DFT results

When the Sc-Zn-Sn compound Sc2Zn5Sn in No. 63 is calculated with r2SCAN, the volume-normalised absorption cross-section of a small spherical particle in water over 400–700 nm is 15 μm²/μm³ and the volume-normalised absorption cross-section of a small spherical particle in water over 700–1350 nm is 4.5 μm²/μm³.

We ran r2SCAN on the Mg-Pd-Al compound MgPdAl2 in No. 63 and found that its ħω_p (intraband, unscreened) is 6.06 eV, its smallest principal Drude plasma energy ħω_p is 4.68 eV, its lowest plasmon energy ħω_pl is 15.59 eV, its plasmonic figure of merit −ε′/ε″ at 633 nm is 0.64, its solar-weighted absorptance of an optically thick sample is 31 % and its luminous transmittance T_lum for a 10 nm thin film is 32 %.

We ran r2SCAN on the Zr-Ni-Bi compound Zr3NiBi in No. 11 and found that its wavelength at the reflectance minimum is 420 nm and its R at the reflectance dip is 45 %.

When Zr6P2N in No. 12 is calculated with r2SCAN, the N(E_F) is 0.54 per eV per atom.

We ran r2SCAN on the Y-Zn-Al compound Y2ZnAl3 in No. 194 and found that its ħω_p (intraband, unscreened) is 4.02 eV, its smallest principal Drude plasma energy ħω_p is 3.46 eV, its lowest plasmon energy ħω_pl is 14.09 eV, its solar-weighted absorptance of an optically thick sample is 41 %, its luminous transmittance T_lum for a 10 nm thin film is 21 % and its hyperbolic window width is 0.00 eV.

We ran r2SCAN+U on Mn4Ta2O9 in Cc and found that its elastic tensor component C11 is 215 GPa, its elastic tensor component C12 is 117 GPa, its elastic tensor component C13 is 108 GPa, its elastic tensor component C22 is 275 GPa, its elastic tensor component C23 is 132 GPa and its elastic tensor component C33 is 283 GPa.

When the Sc-Ir-In compound Sc5Ir4In in No. 123 is calculated with r2SCAN, the reflectance at 450 nm is 38 %, the reflectance at 550 nm is 48 %, the reflectance at 633 nm is 57 % and the reflectance at 650 nm is 59 %.

We ran r2SCAN on the copper germanide Cu4Ge in No. 74 and found that its nearest-neighbour Cu–Cu distance is 2.39 Å and its nearest-neighbour Cu–Ge distance is 2.51 Å.

We ran GW (G₀W₀@r2SCAN) on SiH in No. 164 and found that its computed band-gap energy is 3.26 eV.

We ran r2SCAN on CsTlTiF6 in P312 and found that its nearest-neighbour Ti–F distance is 1.88 Å, its nearest-neighbour Tl–F distance is 2.73 Å and its nearest-neighbour Cs–F distance is 3.04 Å.

When CaAg2ZrF8 in Pmmm is calculated with r2SCAN, the energy above hull (E_hull) is 61 meV per atom, the E_coh is 4.81 eV/atom and the mass density is 4.97 g/cm³.

We ran r2SCAN on Sr2La2MgTi3O12 in No. 14 and found that its average net Bader charge per Sr atom is 1.62 e, its average net Bader charge per La atom is 2.14 e, its average net Bader charge per Mg atom is 1.75 e, its average net Bader charge per Ti atom is 2.33 e and its average net Bader charge per O atom is -1.35 e.

We ran r2SCAN on the Ti-Fe-Ni compound Ti6FeNi in No. 139 and found that its electric field gradient V_zz at Fe is -1.43 ×10²¹ V/m², its EFG asymmetry parameter η at the Fe site is 0.00, its electric field gradient V_zz at Ni is 1.94 ×10²¹ V/m², its EFG asymmetry parameter η at the Ni site is 0.00, its Ni quadrupolar coupling magnitude is 7.59 MHz and its highest Ni NQR frequency is 3.80 MHz.

We ran r2SCAN+U+rVV10 on the cesium tungsten chloride Cs3WCl8 in No. 36 and found that its heat of formation is -1.63 eV/atom.

We ran r2SCAN on Pr3Sb5O12 in No. 217 and found that its shear modulus is 41.0 GPa, its Young's modulus E is 101 GPa, its Poisson ratio (ν) is 0.23, its mass density is 5.92 g/cm³, its bulk modulus is 61.6 GPa and its universal anisotropic index is 0.04.

When the iron iridium germanide Fe2IrGe in No. 216 is calculated with r2SCAN, the average atomic basin volume of iron from Bader analysis is 10.4 Å^3, the average atomic basin volume of iridium from Bader analysis is 18.2 Å^3 and the average atomic basin volume of germanium from Bader analysis is 12.6 Å^3.